{"compound": "CrFe2Pd", "space_group": "Fm-3m", "method": "PBEsol", "remark": "not the ground state; doubtful", "lowest q = 0 optical phonon frequency ν_opt (minus sign if imaginary) [cm⁻¹]": 147.8}
{"compound": "LaCoNiAs2", "space_group": "P4/nmm", "method": "MACE-MPA-0 (machine-learned potential)", "lowest q = 0 optical phonon frequency ν_opt (minus sign if imaginary) [cm⁻¹]": 26.06}